DFT results

| Crystal | Symmetry | System | Method | Remark | Result |
|---|---|---|---|---|---|
| titanium diboride | P6/mmm | migration of the In interstitial | r2SCAN | not checked against measurements | migration barrier (within the (001) plane) 3.56 eV; upper bound on the migration barrier (in all three dimensions) 3.91 eV; energy of the true interstitial above the lowest form, where it takes a host atom's site 3.25 eV; migration barrier as a true interstitial, never resting on a host atom's site 0.31 eV |
| a-InZnO (In:Zn = 5:1) | - | O atom (bonded to 2 In and 1 Zn; 3.99 Å from the defect) at an O vacancy (charge 0; the missing O was bonded to 3 In; nearest metals In at 1.6 Å, In at 1.7 Å, In at 2.0 Å and In at 3.8 Å) | HSE06 on r2SCAN geometries | such values missed their lab check; a learned potential made the glass | quadrupole coupling C_Q of ¹⁷O 5.10 MHz |
| reaction Ru(CH2CHCHCH2)(PhEt)(g) + 32/3 O3(g) → Ru(s) + 12 CO2(g) + 8 H2O(g) | - | PhEt: ethylbenzene | RPBE//rev-vdW-DF2 | this method missed its lab check, putting depositions too far uphill | electronic reaction energy -81.73 eV; reaction free energy with each gas at 1 bar (200 °C) -86.82 eV; reaction free energy with each gas at 1 bar (300 °C) -87.98 eV; reaction free energy with each gas at 1 bar (400 °C) -89.12 eV |
| alpha-Al2O3 | R-3c | interstitial Mo, charge +2, spin 1, about S6 symmetry, nucleus: Mo with 6 O at 2.07 Å and 2 Al at 2.30 Å, part of the defect and with the most spin | HSE06 | transition-metal guests' couplings missed their lab check; the orbital term is left out, and may be large | isotropic ⁹⁵Mo hyperfine coupling a 103 MHz; axial ⁹⁵Mo hyperfine coupling b (A∥ = a + 2b) 11.4 MHz |
| t-HfO2 (P42/nmc) with 12.5% Y on cation sites, compensating O vacancies on 3.12% of O sites, and the dopants clustered on neighbouring sites | - | stress-free, Hf28Y4O62 cell | r2SCAN | the same calculation in r2SCAN+rVV10 missed its lab check; the tetragonal cell has distorted in this method | energy relative to the polar Pca21 phase -2.3 meV per formula unit |
| Ag(111) (clean surface) | - | N atom (in H3N2; bonded to H and N, and to 2 Ag of the surface) of the adsorbed product of the step N2H4 → NHNH2* + H* (N2H4 dissociates at a bond to H), coverage 0.87 per nm² | PBEsol ΔSCF on r2SCAN+rVV10 geometries | the product may have lower forms | core-level N 1s binding energy (from the Fermi level, calibrated to one measured line) 398.10 eV |
| reaction Mo((CH3)3CN)2(N(CH3)2)2* → Mo((CH3)3CN)2(CH3NCH2)(N(CH3)2)* + H* on Si-terminated Mo3Si(110) | - | - | r2SCAN+rVV10//rev-vdW-DF2 | this method puts whole depositions too far uphill | reaction energy (each species adsorbed separately) 0.53 eV |
| H2O2 + Sc(OH)2(NHScCl2(H2O))(H2O) → ScCl2(OOH)(H2O) + Sc(OH)2(NH2)(H2O) in aqueous solution | - | undissociated molecules at 1 mol/L in pure water, no explicit solvent | PBE0-D3(BJ)/SMD//B3LYP-D4 | checked against only a few measurements | Gibbs energy of reaction at 25 °C -52.3 kJ/mol |
| zircon-type hafnium orthosilicate | - | Bi on the Hf site, net spin 0 μB at charge +1 and 1 μB at charge 0 | r2SCAN | - | mass-weighted displacement ΔQ between the charge states (+1/0) 1.40 amu^½ Å; largest displacement of an atom between the charge states (+1/0) 0.08 Å |
| HZO | Pc | complex formed by Si on the Hf site and an O interstitial, polar orthorhombic phase, Hf and Zr in alternate (001) planes, charge +1, spin 1/2, about C1 symmetry, nucleus: O with 2 Zr at 2.11 to 2.29 Å and 2 Hf at 2.16 to 2.27 Å, 3.51 Å from the atom with the most spin | HSE06 | this charge is never the stable one | net p spin on the atom (in its PAW sphere) 0.022 electrons |
| Sc-substituted polar orthorhombic HfO2 with Sc on 6.25% of cation sites and 1.56% of the O sites vacant to compensate it | - | clamped to the polar phase's (001) plane at +2% biaxial strain, in its own lowest orientation, one quasi-random Hf30Sc2O63 cell | r2SCAN+rVV10 | - | mean Bader charge of Sc 2.12 e; mean Bader charge of Hf 2.73 e; mean Bader charge of O -1.37 e |
| reaction SiH2Cl2* → SiH2Cl* + Cl* on Si-terminated NbSi2(10-12) precovered with 9.1 Cl per nm² | - | 1.53 nm² cell | harmonic transition-state theory on RPBE//rev-vdW-DF2 | the surface itself rearranges; the layer rearranges into a lower form than its reference; an adsorbed state may be short-lived; it may split as it lands; the layer has a lower arrangement that the search missed; counts from the reactant's rearranged layer; the top may be too high, as its layer is in a higher form than the reactant's; the search may have missed a lower arrangement of the layer; may include a further rebuilding of the surface; only an estimate, as no saddle converged; the reactant is unbound in this method, so this means little | log10 of the forward rate constant in s⁻¹ (200 °C) -20.6; log10 of the forward rate constant in s⁻¹ (300 °C) -15.2; log10 of the forward rate constant in s⁻¹ (400 °C) -11.5 |
| the gas-phase protolysis Rh(EtCp)(chd) + HCl → Rh(chd)Cl + EtCpH | - | EtCpH: 1-ethylcyclopentadiene, chd: 1,3-cyclohexadiene | ωB97X-D3(BJ) | - | Rh-Cl distance (new bond in the first product) 2.25 Å; Rh-Cl Mayer bond order (new bond in the first product) 0.84; Hirshfeld charge on the Rh in the first product 0.31 e; H-C distance (new bond in the second product) 1.11 Å; H-C Mayer bond order (new bond in the second product) 0.92 |
| a-GaZnO (Ga:Zn = 5:1) | - | Ga atom (with a share of the trapped electrons; neighbours O at 1.91, 1.92 and 1.98 Å; nearest metal Ga at 2.60 Å; 1.38 Å from the defect) at an O vacancy (charge 0; the missing O was bonded to 3 Ga; nearest metals Ga at 1.4 Å, Ga at 1.6 Å, Ga at 2.0 Å, Ga at 2.8 Å and Zn at 3.1 Å) | r2SCAN ΔSCF | not checked against measurements; a learned potential made the glass | core-level Ga 2p binding-energy shift (relative to its element's mean in the defect-free film) -0.56 eV |
| cleavage of the Hf–O bond by H2O2 (O–O bond retained) in water for the Hf(OH)3-OHf(OH)3 cluster model of HfO2 | - | 3 further explicit waters, etchant at 1 mol/L, a path on which the metal first binds the new group | ωB97M-V/C-PCM//B3LYP-D4 | this method missed its lab check; in ωB97M-V/SMD it lies below a neighboring minimum, so is no barrier from that side; includes the metal's uptake of water; the metal may hold too few waters; forms with a further bridge, which can be much lower, were left out | Gibbs energy of the second transition state relative to the separated reactants (H transfer, 25 °C) -152.5 kJ/mol; Gibbs energy of the third transition state relative to the separated reactants (H transfer, 25 °C) -168.2 kJ/mol |
| Ge4Se3S | P-1 | Mg on Ge's site, an ordered alloy, on the 2i site with 1 S + 2 Se neighbours at a mean 2.53 Å | HSE06 | - | distance from the Mg atom to its nearest neighbour, S (charge 0) 2.46 Å; displacement of the Mg atom from the lattice site (charge 0) 0.16 Å |